Computed values

Experimentally, Ag (cubic close-packed, Fm-3m) has a density of 10.5 g/cm³. Experimentally, Ag (fcc, Fm-3m) has a cohesive energy of 284.6 kJ/mol, or 2.95 eV per atom. Within r2SCAN+rVV10, Ag (space group Immm, #71) is found to have a ρ_calc of 9.89 g/cm3, a ΔE vs. competing phases of 64 meV atom⁻¹, an E_coh per atom of 3.11 eV/atom and an electronic density of states at the Fermi level N(EF) of 0.25 per eV per atom.

Within r2SCAN, La48Ni15N (space group Cm) is found to have a ρ_calc of 6.46 g/cm3, a ΔE vs. competing phases of 11 meV atom⁻¹, an E_coh per atom of 4.31 eV/atom and an electronic density of states at the Fermi level N(EF) of 0.97 per eV per atom.

Within r2SCAN, RbTlCuNbOTe3 (space group P2_1/c, #14) is found to have a ρ_calc of 5.33 g/cm3, a ΔE vs. competing phases of 61 meV atom⁻¹ and an E_coh per atom of 3.82 eV/atom.

Ni2CuZn2Bi (space group P4/nmm, #129) was studied in r2SCAN, where its ρ_calc equals 9.28 g/cm3, its ΔE vs. competing phases equals 102 meV atom⁻¹, its E_coh per atom equals 3.12 eV/atom and its electronic density of states at the Fermi level N(EF) equals 0.32 per eV per atom.

Within r2SCAN, MnOs (space group Pm-3m) is found to have a ρ_calc of 15.13 g/cm3, an E_coh per atom of 5.73 eV/atom and an electronic density of states at the Fermi level N(EF) of 0.431 per eV per atom.

Within r2SCAN, Sc3Zr4Hg4B12 (space group P-3m1, #164) is found to have a ρ_calc of 8.07 g/cm3, a ΔE vs. competing phases of 27 meV atom⁻¹, an E_coh per atom of 5.65 eV/atom and an electronic density of states at the Fermi level N(EF) of 0.21 per eV per atom.

Within r2SCAN, Mg5W2N7 (space group P-1, #2) is found to have a ρ_calc of 6.95 g/cm3, a ΔE vs. competing phases of 138 meV atom⁻¹, an E_coh per atom of 5.08 eV/atom and an electronic density of states at the Fermi level N(EF) of 0.23 per eV per atom.

GeV2O6 (space group P4_2/mnm, #136) was studied in r2SCAN+U, where its ρ_calc equals 5.18 g/cm3 and its ΔE vs. competing phases equals 2 meV atom⁻¹.

Ni3GaGeSi4 (space group P3m1, #156) was studied in revTPSS, where its ρ_calc equals 5.90 g/cm3 and its electronic density of states at the Fermi level N(EF) equals 0.26 per eV per atom.

Within r2SCAN, SrCa2GeS4 (space group Cm, #8) is found to have a ρ_calc of 3.13 g/cm3, a ΔE vs. competing phases of 57 meV atom⁻¹ and an E_coh per atom of 4.60 eV/atom.

V2MnB2 (space group P4/mbm, #127) was studied in r2SCAN, where its ρ_calc equals 6.43 g/cm3, its ΔE vs. competing phases equals 47 meV atom⁻¹, its E_coh per atom equals 5.68 eV/atom and its electronic density of states at the Fermi level N(EF) equals 0.57 per eV per atom.

CsPd2Rh2O8 (space group P4_2/m, #84) was studied in r2SCAN, where its ρ_calc equals 7.00 g/cm3, its ΔE vs. competing phases equals -5 meV atom⁻¹, its E_coh per atom equals 4.16 eV/atom and its electronic density of states at the Fermi level N(EF) equals 0.28 per eV per atom.

Within r2SCAN, Zr2GeSiSbTe (space group P-4m2, #115) is found to have a ρ_calc of 6.71 g/cm3, a ΔE vs. competing phases of 11 meV atom⁻¹, an E_coh per atom of 4.89 eV/atom and an electronic density of states at the Fermi level N(EF) of 0.22 per eV per atom.

Measurements on BeO (hexagonal, P63mc) find a cohesive energy of 6.0403 eV per atom (0 K). Measurements on BeO (α, P63mc) find a density of 3.01 g/cm³. Within r2SCAN, BeO (space group F-43m) (no spin) is found to have a ρ_calc of 3.04 g/cm3 and an E_coh per atom of 6.29 eV/atom.

Experiment gives Ta2O5 (rhombic) a density of 8.2 g/cm³ and a cohesive energy of 7.1745 eV per atom (0 K). Ta2O5 (space group Cmc2_1, #36) (treated as non-magnetic) was studied in r2SCAN, where its ρ_calc equals 8.79 g/cm3 and its E_coh per atom equals 7.34 eV/atom.

Hf2Zr5N8 (space group R-3m, #166) was studied in r2SCAN, where its ρ_calc equals 8.45 g/cm3, its ΔE vs. competing phases equals 75 meV atom⁻¹, its E_coh per atom equals 7.14 eV/atom and its electronic density of states at the Fermi level N(EF) equals 0.23 per eV per atom.

Within r2SCAN+U, Y2NiMnO6 (space group P21/c) is found to have a ρ_calc of 5.93 g/cm3 and a ΔE vs. competing phases of -33 meV atom⁻¹.

MgZr8Al2Pb3SnN4 (space group P3m1) was studied in r2SCAN, where its ρ_calc equals 7.46 g/cm3, its ΔE vs. competing phases equals 94 meV atom⁻¹, its E_coh per atom equals 5.47 eV/atom and its electronic density of states at the Fermi level N(EF) equals 0.39 per eV per atom.

Within r2SCAN+rVV10, OsNb3Mo2Te8 (space group P1, #1) is found to have a ρ_calc of 7.55 g/cm3, a ΔE vs. competing phases of 80 meV atom⁻¹, an E_coh per atom of 4.70 eV/atom and an electronic density of states at the Fermi level N(EF) of 0.30 per eV per atom.

ScGaO3 (space group Pnma, #62) was studied in r2SCAN, where its ρ_calc equals 5.40 g/cm3, its ΔE vs. competing phases equals 56 meV atom⁻¹ and its E_coh per atom equals 5.99 eV/atom.

Within r2SCAN, Pd7Al8 (space group Pm-3m, #221) is found to have a ρ_calc of 7.20 g/cm3, a ΔE vs. competing phases of 59 meV atom⁻¹, an E_coh per atom of 4.66 eV/atom and an electronic density of states at the Fermi level N(EF) of 0.32 per eV per atom.

Within r2SCAN+rVV10, Pd4Pt2Au3Bi (space group P4mm, #99) is found to have a ρ_calc of 16.36 g/cm3, a ΔE vs. competing phases of 39 meV atom⁻¹, an E_coh per atom of 4.51 eV/atom and an electronic density of states at the Fermi level N(EF) of 0.71 per eV per atom.

As measured, MgF2 (P42/mnm) has a density of 3.18 g/cm³ (Irtran-1). Within PBEsol, MgF2 (space group I4_1/amd, #141) is found to have a ρ_calc of 2.83 g/cm3 and a ΔE vs. competing phases of 32 meV atom⁻¹.

NiGe(OH)6 (space group R-3, #148) was studied in r2SCAN+U, where its ρ_calc equals 3.76 g/cm3 and its ΔE vs. competing phases equals -13 meV atom⁻¹.

Within r2SCAN+rVV10, Li2AgAs (space group F-43m) is found to have a ρ_calc of 5.32 g/cm3, a ΔE vs. competing phases of 42 meV atom⁻¹ and an E_coh per atom of 2.88 eV/atom.

BaNb2Al20 (space group Fd-3m, #227) was studied in r2SCAN, where its ρ_calc equals 3.52 g/cm3, its ΔE vs. competing phases equals 65 meV atom⁻¹, its E_coh per atom equals 3.93 eV/atom and its electronic density of states at the Fermi level N(EF) equals 0.30 per eV per atom.

Within r2SCAN, Ca7Ag24CuF48 (space group Cmm2, #35) is found to have a ρ_calc of 5.07 g/cm3, a ΔE vs. competing phases of 71 meV atom⁻¹ and an E_coh per atom of 3.60 eV/atom.

Within HSE06, Ba4CeMn3(PO4)8 (space group C2/m, #12) is found to have a ρ_calc of 4.00 g/cm3 and a ΔE vs. competing phases of 22 meV atom⁻¹.

Within PBEsol, LaYO2 (space group R-3m, #166) is found to have a ρ_calc of 5.31 g/cm3, a ΔE vs. competing phases of 125 meV atom⁻¹ and an electronic density of states at the Fermi level N(EF) of 0.16 per eV per atom.

Mg3Ni2 (space group P4/mbm, #127) was studied in r2SCAN, where its ρ_calc equals 3.94 g/cm3, its ΔE vs. competing phases equals 88 meV atom⁻¹, its E_coh per atom equals 2.93 eV/atom and its electronic density of states at the Fermi level N(EF) equals 0.61 per eV per atom.

Within r2SCAN, Fe2Ga3 (space group P-3m1, #164) is found to have a ρ_calc of 7.24 g/cm3, a ΔE vs. competing phases of 9 meV atom⁻¹, an E_coh per atom of 3.67 eV/atom and an electronic density of states at the Fermi level N(EF) of 0.30 per eV per atom.

Within r2SCAN, TaIr7 (space group P-3m1, #164) (treated as non-magnetic) is found to have a ρ_calc of 21.81 g/cm3, an E_coh per atom of 7.57 eV/atom and an electronic density of states at the Fermi level N(EF) of 0.711 per eV per atom.